Simulation summary

formula, symmetry, system, method, calculated energy band gap [eV]
Ga5PtRh4, P4/mmm, -, HISS, 0.00
Mg4Rh5Zn, P4/mmm, "(110) surface, 8.7 Å film", rev-vdW-DF2, 0.00
CNNaS(010) slab, Pnma, 10.0 Å film, r2SCAN, 4.70
ZrTi2GeO8, Cmm2, -, WC, 1.64